Computed values

r2SCAN gives TlGaSe2 (space group I4/mcm, tetragonal) a net moment of 0.00 μB/atom.

isotropic Eliashberg theory in r2SCAN predicts that Sr2Ru2Rh3B4 (space group Fmmm) has a superconducting temperature by isotropic Eliashberg theory in r2SCAN of 2.5 K.

r2SCAN predicts that CuZrTe2 (space group Pm, monoclinic) has an energy of formation of -0.61 eV/atom.

r2SCAN+rVV10, Reuss's bound at 300 K predicts that Na2CdSnS4 (space group I-42m, tetragonal) has a Reuss bulk modulus at 300 K by r2SCAN with dispersion forces of 29 GPa.